First-principles data

| Formula | Case | Functional | Remark | Thermodynamic transition level ε(0/-1) relative to the 4H-SiC valence band maximum [eV] |
|---|---|---|---|---|
| a C dangling bond (backed by three Si) near the interface of SiO2 on the polar faces of 4H-SiC | 0.9 Å into the 4H-SiC from interface 2, the C face, (000-1), of 4H-SiC against SiO2 | TASK | one site in one model; the same calculation in HSE06 failed its lab check | 1.53 |